With GGA-PBE, we obtain for rhombohedral H1 Ni2 (space group R-3m, #166) (spin polarization neglected) a unit cell dimension a of 2.561 Å, a cell parameter along the c axis of 12.56 Å, a mass density of 8.267 g/cm³ and an avg. NN distance r$_{NN}$ of 1.831 Å.
Calculations on rhombohedral Mo6 S8 Sn1 (space group R-3, #148) (+0.8% equibiaxial strain in (10-10)) with GGA-PBEsol (remark: doubtful) yield a density of states N(E) averaged over approximately E$_F$ ± 0.4 eV of 0.469 states/eV per atom.
With GGA-PBEsol, we obtain for Zr2Ti2Hf3Si5 (space group C2) (at 3 GPa) a density of states N(E) averaged over approximately E$_F$ ± 0.4 eV of 0.691 states/eV per atom.
With GGA-PBE, we obtain for CrTi2HfN4 (space group Pmmm) (-1% biaxial strain in the (001) plane) a density of states N(E) averaged over approximately E$_F$ ± 0.2 eV of 0.382 states/eV per atom, a spin polarization around the Fermi energy of -4.94 % and a maximum spin magnetic moment on a single atom of 1.923 μB.
With GGA-PBE, we obtain for CsBa2AsCl2 (space group P-6m2) a unit cell dimension a of 4.663 Å, a cell parameter along the c axis of 12.63 Å, a mass density of 3.862 g/cm³, an avg. NN distance r$_{NN}$ of 3.382 Å, a shortest Cs nearest-neighbour distance of 3.505 Å and a first-shell Cs bond distance (max.) of 3.505 Å.
Calculations on orthorhombic K1 Ni3 Sn3 (space group Pmmn, #59) with GGA-PBE yield a maximum spin magnetic moment on a single atom of 0.000 μB.
With rSCAN, we obtain for monoclinic F5 Mo2 (space group C2/c, #15) (in the unit cell of Cr$_2$F$_5$) a maximum spin magnetic moment on a single atom of 1.477 μB.
Calculations on monoclinic Ge1 N2 O1 Si1 (space group Cm, #8) (-2.4% equibiaxial strain in (100)) with PET-MAD-S 1.6+D3(BJ) (machine-learned potential) yield a ΔE vs. the undeformed cell of 12.74 meV per atom and an average of the two in-plane principal stresses (tension taken as positive) of -6.805 GPa.
Calculations on rhombohedral silver hydrogen difluoride (space group R-3m, #166) with SevenNet-l3i5 (machine-learned potential) (remark: without LO-TO splitting) yield a top zone-centre optical mode of 1270 cm⁻¹.
Calculations on SbAgSn2In2 (space group P-6m2) with GGA-PBEsol yield a cell volume per atom of 25 Å^3/atom.
With GGA-PBE, we obtain for tetragonal ordered Mg$_{0.5}$Cd$_{0.25}$Zn$_{0.25}$O (space group P4/mmm, #123) (remark: without LO-TO splitting) a top zone-centre optical mode of 543 cm⁻¹.
Calculations on tetragonal Hf1 Nb1 O6 Pb2 (space group P4/mmm, #123) (-2% axial strain in the [100] direction) with SevenNet-0 (machine-learned potential) yield a cell volume per atom of 14 Å^3/atom.